{"formula": "CaSi/InAlAs2 (001) metal-semiconductor junction", "xc": "r²SCAN", "γ_int [J/m2]": -0.372}
{"formula": "W/InGaAs2 (001) metal-semiconductor junction", "xc": "r²SCAN", "γ_int [J/m2]": 2.02}
{"formula": "In/AlSb (001) metal-semiconductor junction", "xc": "r²SCAN", "γ_int [J/m2]": 0.331}
{"formula": "MoSi2/BeTe (001) metal-semiconductor junction", "xc": "r²SCAN", "γ_int [J/m2]": 2.32}
{"formula": "Hf3Si2/In2AsP (110) metal-semiconductor junction", "xc": "r²SCAN", "γ_int [J/m2]": 0.516}
{"formula": "Ag/CdSe (10-10) metal-semiconductor junction", "xc": "r²SCAN", "γ_int [J/m2]": 0.387}
{"formula": "AuGa2/CdSe (0001) metal-semiconductor junction", "xc": "r²SCAN", "γ_int [J/m2]": 0.277}
{"formula": "Y3Ge5/AlAs (001) metal-semiconductor junction", "xc": "r²SCAN", "γ_int [J/m2]": -0.164}
{"formula": "Pd/Ga2AsSb (110) metal-semiconductor junction", "xc": "r²SCAN", "γ_int [J/m2]": -2.10}
{"formula": "TiGe2/GaP (100) metal-semiconductor junction", "xc": "r²SCAN", "γ_int [J/m2]": 0.892}
{"formula": "GdSi/BeTe (110) metal-semiconductor junction", "xc": "r²SCAN", "γ_int [J/m2]": -0.714}
{"formula": "Cu/InGaAs2 (110) metal-semiconductor junction", "xc": "r²SCAN", "γ_int [J/m2]": 1.06}
{"formula": "WC/GaP (100) metal-semiconductor junction", "xc": "r²SCAN", "γ_int [J/m2]": 2.48}
{"formula": "NiGe on AlAs(001)", "xc": "r²SCAN", "γ_int [J/m2]": 1.37}
{"formula": "WC/ZnS (110) metal-semiconductor junction", "xc": "r²SCAN", "γ_int [J/m2]": 2.23}
{"formula": "Be on BAs(001)", "xc": "r²SCAN", "γ_int [J/m2]": 1.72}
{"formula": "Ga/Ge (110) metal-semiconductor junction", "xc": "r²SCAN", "γ_int [J/m2]": 0.569}
{"formula": "Y/BeTe (110) metal-semiconductor junction", "xc": "r²SCAN", "γ_int [J/m2]": -1.33}
{"formula": "ZrSi2/BeTe (110) metal-semiconductor junction", "xc": "r²SCAN", "γ_int [J/m2]": 0.719}
{"formula": "CoSi2/CdSe (000-1) metal-semiconductor junction", "xc": "r²SCAN", "γ_int [J/m2]": 1.59}
{"formula": "NiGe on InGaAs2(110)", "xc": "r²SCAN", "γ_int [J/m2]": 0.994}
{"formula": "V3Si/CdS (0001) metal-semiconductor junction", "xc": "r²SCAN", "γ_int [J/m2]": 0.230}
{"formula": "Os/InAs (100) metal-semiconductor junction", "xc": "r²SCAN", "γ_int [J/m2]": 1.86}
{"formula": "Ru2Si on ZnS(110)", "xc": "r²SCAN", "γ_int [J/m2]": 1.49}
{"formula": "HfC on ZnTe(110)", "xc": "r²SCAN", "γ_int [J/m2]": 0.755}
{"formula": "La on Si(110)", "xc": "r²SCAN", "γ_int [J/m2]": -1.72}
{"formula": "Er/ZnS (001) metal-semiconductor junction", "xc": "r²SCAN", "γ_int [J/m2]": -3.79}
{"formula": "Er3Si5/Cd2SeTe (001) metal-semiconductor junction", "xc": "r²SCAN", "γ_int [J/m2]": -0.174}
{"formula": "PtGe/SiGe (100) metal-semiconductor junction", "xc": "r²SCAN", "γ_int [J/m2]": 0.608}
{"formula": "Hf3Si2/CdSe (10-10) metal-semiconductor junction", "xc": "r²SCAN", "γ_int [J/m2]": -0.112}
{"formula": "TiN/AlP (001) metal-semiconductor junction", "xc": "r²SCAN", "γ_int [J/m2]": 1.96}
{"formula": "PtSi/SiGe (110) metal-semiconductor junction", "xc": "r²SCAN", "γ_int [J/m2]": 0.861}